{"formula": "reaction GaClI2(g) + e⁻ → GaClI⁻(g) + I(g)", "xc": "CCSD(T)//ωB97X-D3(BJ)", "remark": "not checked against measurements", "thermodynamic threshold energy at 0 K [eV]": -0.32}
{"formula": "gas-phase dissociative ionization e⁻ + ZnMe(OSiH3) → ZnMe⁺ + SiH3O + 2 e⁻", "xc": "B2GP-PLYP-D3(BJ)//ωB97X-D3(BJ)", "remark": "not checked against measurements", "thermodynamic threshold energy at 0 K [eV]": 11.99}
{"formula": "gas-phase dissociative electron attachment e⁻ + 1,3-C4H6 → CH2CHCHCH + H⁻", "case": "parent molecule: 1,3-butadiene", "xc": "ωB97M-V//ωB97X-D3(BJ)", "remark": "not checked against measurements", "thermodynamic threshold energy at 0 K [eV]": 4.00}
{"formula": "the gas-phase dissociative electron attachment e⁻ + Lu(OH) → Lu + OH⁻", "xc": "B2GP-PLYP-D3(BJ)//ωB97X-D3(BJ)", "remark": "not checked against measurements; an atom's spin-orbit lowering may be too small", "thermodynamic threshold energy at 0 K [eV]": 4.37}
{"formula": "polar dissociation of an isolated IrOCl2 molecule to IrOCl⁺ and Cl⁻ by electron impact", "xc": "PBE0-D3(BJ)//ωB97X-D3(BJ)", "remark": "not checked against measurements", "thermodynamic threshold energy at 0 K [eV]": 9.63}
{"formula": "gas-phase dissociative ionization e⁻ + HfH(NMe2)3 → HfH(NMe2)2⁺ + NMe2 + 2 e⁻", "xc": "PBE0-D3(BJ)//ωB97X-D3(BJ)", "remark": "not checked against measurements", "thermodynamic threshold energy at 0 K [eV]": 9.84}
{"formula": "Se(SiH3)⁻ formation through loss of neutral SiH3 in DEA to gaseous Se(SiH3)2", "xc": "ωB97M-V//ωB97X-D3(BJ)", "remark": "not checked against measurements", "thermodynamic threshold energy at 0 K [eV]": 0.66}
{"formula": "gas-phase dissociative electron attachment e⁻ + Se(vinyl)Cl → Se(vinyl) + Cl⁻", "xc": "B2GP-PLYP-D3(BJ)//ωB97X-D3(BJ)", "remark": "not checked against measurements", "thermodynamic threshold energy at 0 K [eV]": -1.02}
{"formula": "reaction GaH(AsH3)(g) + e⁻ → Ga(AsH3)⁻(g) + H(g)", "xc": "ωB97M-V//ωB97X-D3(BJ)", "remark": "not checked against measurements", "thermodynamic threshold energy at 0 K [eV]": 2.55}
{"formula": "the gas-phase ion-pair formation e⁻ + ClNO2 → NO2⁺ + Cl⁻ + e⁻", "xc": "CCSD(T)//ωB97X-D3(BJ)", "remark": "not checked against measurements", "thermodynamic threshold energy at 0 K [eV]": 7.41}
{"formula": "reaction BFCl2(g) + e⁻ → BCl2⁻(g) + F(g)", "xc": "B2GP-PLYP-D3(BJ)//ωB97X-D3(BJ)", "remark": "not checked against measurements", "thermodynamic threshold energy at 0 K [eV]": 5.81}
{"formula": "the gas-phase dissociative ionization e⁻ + MoCpMe(CO)3 → MoCp(CO)3 + CH3⁺ + 2 e⁻", "xc": "r²SCAN-D4//ωB97X-D3(BJ)", "remark": "not checked against measurements", "thermodynamic threshold energy at 0 K [eV]": 11.88}
{"formula": "dissociation of an isolated GeCl3(NC4H8) molecule into GeCl2(NC4H8) and Cl⁻ upon capture of a free electron", "case": "ligand: pyrrolidino", "xc": "ωB97M-V//ωB97X-D3(BJ)", "remark": "not checked against measurements", "thermodynamic threshold energy at 0 K [eV]": 0.24}
{"formula": "dissociative ionization of gaseous FeO by electron impact to form Fe⁺ + O + 2 e⁻", "xc": "PBE0-D3(BJ)//ωB97X-D3(BJ)", "remark": "not checked against measurements; the double hybrid and the other functionals disagree; a ground state's spin is unsure", "thermodynamic threshold energy at 0 K [eV]": 11.79}
{"formula": "gas-phase dissociative electron attachment e⁻ + SiMe2(OSiMe3)2 → (CH3)3SiOSi(CH3)2OSi(CH2)(CH3)2 + H⁻", "case": "parent molecule: octamethyltrisiloxane", "xc": "PBE0-D3(BJ)//ωB97X-D3(BJ)", "remark": "not checked against measurements", "thermodynamic threshold energy at 0 K [eV]": 3.59}
{"formula": "the gas-phase dissociative ionization e⁻ + TiCpBr2 → TiCpBr⁺ + Br + 2 e⁻", "xc": "PBE0-D3(BJ)//ωB97X-D3(BJ)", "remark": "not checked against measurements", "thermodynamic threshold energy at 0 K [eV]": 10.52}
{"formula": "gas-phase dissociative ionization e⁻ + Si(OMe)3 → Si(OMe)2⁺ + OCH3 + 2 e⁻", "xc": "B2GP-PLYP-D3(BJ)//ωB97X-D3(BJ)", "remark": "not checked against measurements", "thermodynamic threshold energy at 0 K [eV]": 11.27}
{"formula": "the gas-phase dissociative electron attachment e⁻ + GeH2Et2 → GeHEt2⁻ + H", "xc": "r²SCAN-D4//ωB97X-D3(BJ)", "remark": "not checked against measurements", "thermodynamic threshold energy at 0 K [eV]": 2.21}
{"formula": "the gas-phase ion-pair formation e⁻ + WOS → WS⁺ + O⁻ + e⁻", "xc": "PBE0-D3(BJ)//ωB97X-D3(BJ)", "remark": "not checked against measurements; a ground state's spin is unsure", "thermodynamic threshold energy at 0 K [eV]": 12.96}
{"formula": "gas-phase ion-pair formation e⁻ + ZrCl3(OtBu) → ZrCl3⁻ + OtBu⁺ (rearranged) + e⁻", "xc": "r²SCAN-D4//ωB97X-D3(BJ)", "remark": "not checked against measurements; a ground state's spin is unsure", "thermodynamic threshold energy at 0 K [eV]": 9.66}
{"formula": "dissociation of an isolated MnOCl molecule into MnO and Cl⁻ upon capture of a free electron", "xc": "ωB97M-V//ωB97X-D3(BJ)", "remark": "not checked against measurements; spin-contaminated", "thermodynamic threshold energy at 0 K [eV]": 0.29}
{"formula": "dissociation of an isolated C2HF5 molecule into CHF2CF2 and F⁻ upon capture of a free electron", "case": "parent molecule: pentafluoroethane", "xc": "ωB97M-V//ωB97X-D3(BJ)", "remark": "not checked against measurements", "thermodynamic threshold energy at 0 K [eV]": 2.07}
{"formula": "the gas-phase dissociative electron attachment e⁻ + RuMeCl2 → RuCl2⁻ + CH3", "xc": "ωB97M-V//ωB97X-D3(BJ)", "remark": "not checked against measurements", "thermodynamic threshold energy at 0 K [eV]": -0.90}
{"formula": "polar dissociation of an isolated SiFCl3 molecule to SiFCl2⁺ and Cl⁻ by electron impact", "xc": "r²SCAN-D4//ωB97X-D3(BJ)", "remark": "not checked against measurements", "thermodynamic threshold energy at 0 K [eV]": 9.39}